Computed values

[HSE06 (partly with r²SCAN force constants) + T-matrix and Boltzmann transport] zinc monoxide, Sb_Zn, q = +2, S = 1/2, no electron-phonon scattering, defect density 1e20 cm⁻³, orientational average (remark: the same calculation in r2SCAN missed its lab check on dopants that give free carriers; leaves out scattering by the defect's spin or reorientation): lattice thermal conductivity at room temperature with defect scattering from the mass difference only = 44.5 W/m·K
[DFT (r2SCAN)] Mo segregated at the Σ9 (221)[11̄0] symmetric tilt grain boundary in fcc Ir, solute on the Ir site 1.7 Å away from the interface plane, boundary area of 0.89 nm² per solute atom (remark: this method missed its lab check): dopant or impurity segregation energy, bulk Ir substitutional site as zero (negative if trapped) = 0.15 eV
[r²SCAN+rVV10] α-cristobalite SiO2(101) with 4.9 single silanols per nm², band of the antisymmetric C-H stretch of CH3 bonded to C (2 modes per cell) at the reacting site after the step O-MoCl4* + AlEt3 → O-MoEtCl3* + AlEt2Cl (earlier: MoCl5 binds at O-H and loses Cl as HCl), 1.6 nm² cell (remark: such values missed their lab check in r2SCAN+rVV10; the product may have lower forms): lower end of the band's harmonic frequency range = 3083 cm^-1, maximum harmonic wavenumber among the band's modes = 3108 cm^-1
[r²SCAN+rVV10//rev-vdW-DF2] dissociation of adsorbed TiF₄ into TiF₃* and F* on Al-terminated Al₃Ti(110) bearing 5.7 C₂H₅ per nm², surface cell area 1.4 nm² (remark: the same calculation in rev-vdW-DF2 missed its lab check on clean surfaces' barriers; the surface itself rearranges; the layer rearranges into a higher form than its reference, and a lower one may exist; an adsorbed state may be short-lived; the barrier may be too high, as the path starts above the reactants' lowest state; the saddle has no imaginary mode on a rigid slab): forward activation barrier from the adsorbed reactant = 0.64 eV
[HSE06 on r²SCAN+rVV10 geometries] manganese-doped ZnO, rocksalt phase, doping level 33.3% of cation sites, σ = 0, single SQS configuration, Zn₃₂Mn₁₆O₄₈ (remark: not checked against measurements; an electronic state is unsure): ΔE_VBM with respect to the wurtzite phase (aligned at anion sites) = 0.56 eV, conduction band minimum relative to that of the wurtzite phase, anion-aligned = 0.43 eV
[hybrid DFT (HSE06)] germanium, nearest-neighbor Va_Ge–S_Ge pair, at the measured lattice, charge -1, spin 1/2, about Cs symmetry, nucleus: Ge with 4 Ge at 2.45 to 2.46 Å, 4.28 Å from the atom with the most spin, mean of 2 alike (remark: probably depends on the cell's size; sensitive to the k-mesh; the isotropic part lacks core polarization): principal HFCC A(⁷³Ge), smallest in magnitude = -3.70 MHz, intermediate-magnitude principal value of the ⁷³Ge hyperfine tensor = -3.82 MHz, ⁷³Ge principal hyperfine coupling constant (largest in magnitude) = -7.54 MHz
[hybrid DFT (HSE06)] o-hafnium(IV) oxide (space group Pca2₁), nearest-neighbor N_O–Al_Hf pair, charge +1, spin 1/2, on the O site with 3 Hf at a mean 2.10 Å, about C1 symmetry, nucleus: O with 1 Al at 1.93 Å and 2 Hf at 2.05 to 2.12 Å, 2.67 Å from the atom with the most spin (remark: the electron may be partly the host's own): Np↑ − Np↓ in the atom's PAW sphere = 0.013 electrons
[r²SCAN on HSE06 geometries] hafnium zirconate (space group Pc), Mn_Hf, polar orthorhombic phase, Hf and Zr in alternate (001) planes, charge -2, spin 5/2, about C1 symmetry, nucleus: Zr with 7 O at 2.06 to 2.26 Å, 3.43 Å from the atom with the most spin (remark: not checked against measurements): CQ(⁹¹Zr) = -16.3 MHz
[r²SCAN+rVV10//rev-vdW-DF2] AlCl3 adsorbed on Al-terminated θ-CuAl2(001) precovered with 2.2 Me-amd per nm², 1.83 nm² cell, Me-amd: N,N'-dimethylacetamidinate (remark: the same calculation in rev-vdW-DF2 missed its lab check on clean surfaces; the layer has a lower arrangement that the search missed): adsorption energy, with more negative values meaning stronger binding = -2.28 eV
[LAK on r²SCAN geometries] amorphous InGaZnO₄, O atom (bonded to 1 In, 1 Ga and 2 Zn; 2.86 Å from the defect) at an O vacancy with one H 2.3 Å away (charge +1; as H on metal; the missing O was bonded to 1 In, 1 Ga and 2 Zn; the metals nearest to the vacant site are Ga at 2.0 Å, Zn at 2.2 Å, Zn at 2.4 Å, In at 3.0 Å and Ga at 3.1 Å) (remark: such values missed their lab check; a learned potential made the glass): ¹⁷O quadrupole coupling constant (C_Q) = 2.85 MHz
[r²SCAN ΔSCF on r²SCAN+rVV10 geometries] NH₂/NH-terminated β-Si₃N₄(0001) with 6.0 NH₂ nm⁻² and 6.0 NH nm⁻², Cr atom (in C5CrO5; bonded to 5 C, and to N of the surface) of the adsorbed product of the step Cr(CO)6 → Cr(CO)5* + CO, surface concentration Γ = 0.67 nm⁻² (remark: not checked against measurements; the product may have lower forms; less sure for a transition metal in a compound): Cr 2p3/2 binding energy shift relative to Cr bonded to 6 C in gas-phase Cr(CO)₆ = -2.65 eV, Cr 2p3/2 BE shift, initial-state part (reference: Cr bonded to 6 C in gas-phase Cr(CO)₆) = -1.74 eV, final-state component ΔE_final of the Cr 2p3/2 shift from Cr bonded to 6 C in Cr(CO)₆ gas = -0.91 eV
[hybrid DFT (HSE06)] tetragonal rutile tin(IV) oxide, Ag_Sn, charge -1, spin 1, about D2h symmetry, nucleus: Sn with 6 O at 2.02 to 2.08 Å, 3.19 Å from the atom with the most spin, mean of 2 alike: net spin within the atom's Voronoi cell = -0.001 electrons, site-projected net spin of s character (PAW sphere) = -0.004 electrons, d contribution to the site's PAW-sphere spin magnetisation = 0.001 electrons, f-electron spin density integrated over the atomic PAW sphere = 0.001 electrons
[DFT (r2SCAN)] a-GaZnO (Ga:Zn = 5:1), 12 non-hydroxyl O atoms (those within 4 Å of the defect) at interstitial H (charge +1; as a hydroxyl; nearest metals Ga at 2.4 Å, Ga at 2.4 Å, Ga at 2.4 Å, Ga at 2.5 Å and Ga at 2.9 Å) (remark: not checked against measurements; a learned potential made the glass; without the cell's charged background, about 0.2 eV higher per unit of positive charge): average initial-state O 1s core-level binding energy shift relative to the same atoms in the defect-free structure = 0.13 eV
[DFT (r2SCAN)] silver at the coincidence interface of iridium (111) with silicon-terminated 3C-SiC(111), on the most open Ir position, 1 solute per 0.77 nm², 4:3 surface-cell ratio, 30° in-plane rotation, SiC under 1.9% and 1.9% strain (remark: not checked against measurements; an idealized interface, with no sites tried inside the SiC): dopant or impurity segregation energy, bulk Ir substitutional site as zero (negative if trapped) = -0.81 eV
[DD-PBE0 on HSE06 geometries] 4H-carborundum, vanadium substitutional on Si adjacent to a P substitutional on Si, 4H polytype, charge +1, spin 1/2, on the quasi-cubic site of Si and the quasi-cubic site of Si, about C1 symmetry, nucleus: Si with 4 C at 1.88 to 1.89 Å, 3.06 Å from the atom with the most spin: net spin within the atom's Voronoi cell = 0.009 electrons
[DFT (r2SCAN)] V_O defect in the interface region of HfO₂ on Si(001), 1.1 Å into the amorphous HfO2 from interface 1, the upper (001) face of Si against HfO2, total charge 0, reaction: the O vacancy + H2 → 2 H on its cations (remark: one path at one site in one model; the bonds that change differ from those named; more than one step, with one saddle converged; not checked against measurements): energy of the transition state with respect to the neutral site plus free H₂ = 0.94 eV
[r²SCAN+rVV10] a free-standing (010) film of 6 cation layers cut from non-polar orthorhombic (Pbcn) ZrO2, indexed on a 5.0 × 5.6 × 5.2 Å cell, with 2 H2O taken up on each face per 26 Å² cell (remark: not checked against measurements; the Pbcn crystal isn't quite a minimum; the bare film is only metastable; it may have no barrier to the lower form; sensitive to the arrangement of H; only metastable): change in ionization potential relative to the bare film (from the bulk VBM, averaged over both surfaces) = 1.13 eV
[HISS] an O vacancy near the interface of amorphous SiO2 on β-Ga2O3(-201), 6.1 Å into the β-Ga2O3 from interface 1, at a site bonded to 4 Ga, Fermi level at the VBM of β-Ga2O3, against O2 molecules (remark: one site in one model; not checked against measurements): E_form(q = +1) = 1.94 eV, E_form(q = 0) = 5.33 eV
[HSE06 on r²SCAN geometries] amorphous Ga-Zn oxide (Ga:Zn = 1:5), metal with a share of the trapped electrons at an O vacancy (charge 0) (remark: such values missed their lab check; a learned potential made the glass; some sites include a lasting rearrangement of the glass): average magnitude of C_Q(⁶⁷Zn) over 34 such Zn sites = 24.0 MHz, unsigned ⁶⁷Zn QCC (C_Q), min. over 34 Zn sites = 10.7 MHz, greatest magnitude of C_Q = e²qQ/h for ⁶⁷Zn among 34 sites where the species is Zn = 60.8 MHz, 1σ spread in the magnitude of C_Q(⁶⁷Zn) across 34 Zn sites = 12.0 MHz, ⁶⁷Zn NQCC magnitude abs(C_Q), averaged over the 6 sites where it is bonded to 2 O = 41.9 MHz, ⁶⁷Zn NQCC magnitude abs(C_Q), averaged over the 28 sites where it is bonded to 3 O = 20.2 MHz
[harmonic transition-state theory on RPBE//rev-vdW-DF2] BHOC(CH₃)(CHC(CH₃)(O))* → BH* + acac* on Rh(100), acac: acetylacetonate (remark: a lower path, on which other bonds change too, may exist; the barrier may be far too high, as the path may not begin at the reactant's lowest pose; further bonds break past the saddle): log10 of the reverse reaction rate per site in s⁻¹ at unit coverages and 300 °C = 3.3
[harmonic transition-state theory on RPBE//rev-vdW-DF2] reaction Ru(Me-amd)(CO)* → Ru(CO)* + Me-amd* on Ru(10-15) precovered with 11.8 O per nm², 1.35 nm² cell, Me-amd: N,N'-dimethylacetamidinate (remark: the saddle has no imaginary mode on a rigid slab; the search may have missed a lower arrangement of the layer; DFT didn't follow the whole path): log10 of the forward rate constant in s⁻¹ at 200 °C = -10.7, log10 of the forward rate constant in s⁻¹ at 300 °C = -7.0, log10 of the forward rate constant in s⁻¹ at 400 °C = -4.3
[ωB97M-V/SMD//B3LYP-D4] first transition state in the aqueous cleavage of the Si-O bond of Si(CH3)(OH)2-OSiH3 (a cluster model of a low-k organosilicate) by acid hydrolysis with H3O⁺, 4 further explicit waters, etchant at 1 mol/L, associative path; at this point: Si-O forms and 2 H transfers: WBI of the Si–O bond to the leaving group = 0.45, IAO atomic charge at the Si centre = 1.79 e, partial charge on the leaving oxygen from intrinsic atomic orbital analysis = -0.89 e, Si-O Wiberg bond order (forming bond) = 0.37
[DFT (r2SCAN)] Ce-doped cubic SrTiO₃ (Pm-3m) with 6.25% of the Sr sites substituted (1.0×10²¹ cm⁻³), periodic neutral impurities, r2SCAN lattice of the undoped host (remark: the same calculation in HSE06 missed its lab check; forms that distort the whole host were lower): spin–orbit coupling (SOC) correction to the optical mass for rigid-band filling of the pure host to the same electron density = 1 %
[DD-PBE0 on HSE06 geometries] monoclinic gallium sesquioxide, nearest-neighbor Li_Ga–Al_Ga pair, charge -1, spin 1/2, on the Ga site with 4 O at a mean 1.84 Å and the Ga site with 6 O at a mean 2.00 Å, about C1 symmetry, nucleus: O with 2 Ga at 1.78 to 1.84 Å and 1 Li at 1.83 Å, 2.94 Å from the atom with the most spin: a_iso(¹⁷O) = -2.89 MHz, anisotropic part b of the ¹⁷O hyperfine interaction (A∥ = a_iso + 2b) = -3.01 MHz, CQ(¹⁷O) = -5.90 MHz, net spin within the atom's Voronoi cell = 0.015 electrons